r²SCAN+rVV10 run on α-cristobalite SiO2(101) with 4.9 F per nm², etch step (*O)2SiF2 + CH3F(g) → (*O)SiF3 + *OCH3 (CH3F breaking the Si-O back bond; once the site has reacted with 1 HF), 1.63 nm² cell finished: change in the cell's outward dipole (with the products adsorbed, from the surface before the step) = 0.15 e Å